{"formula": "hexagonal close-packed Ta", "xc": "DFT-PBE", "remark": "doubtful: it includes the strain energy of another functional's geometry", "energy relative to the P42/mnm structure [meV/atom]": 282.7}